DFT results

Q: What does GFN1-xTB (tight binding) give for W3MoS5Se3 (P3m1) (remark: doubtful: it relaxed to a cell whose proportions differ from the given one's by over 8%)?
A: The volume is 18 Å³ per atom.

Task: estimate the r2SCAN meta-GGA result for NaScSSe (P3m1).
Answer: volume 24 Å³ per atom

Q: What does DFT (PBEsol) give for Pd3FeZn2 (P4/mmm) (remark: without LO-TO splitting)?
A: The highest Γ-point phonon frequency is 248 cm-1.

Q: What does DFT (PBEsol) give for Sn₂PbSi₅ (Cm)?
A: The volume is 25 Å³ per atom.

Q: What does DFT (PBEsol) give for Cu₂ZnPbSe₄ (I4̄) (at 4 GPa)?
A: The volume is 22 Å³ per atom.

Q: What does WC give for CsSiH3 (P21/m)?
A: The formation energy from the elements is -0.3 eV/atom.

Q: What does SCAN+rVV10 give for Cs2Rb2CdP2 (R-3m)?
A: The electron effective mass is 0.30 m₀.

Task: estimate the r2SCAN+D3(BJ) result for In₃GaTe₂Se₂ (R3m) (+1.5% shear deformation between [11̄00] and [112̄0]).
Answer: average nearest-neighbor distance 2.692 Å, smallest first-neighbour distance of selenium 2.562 Å and maximum first-shell bond length around selenium 2.666 Å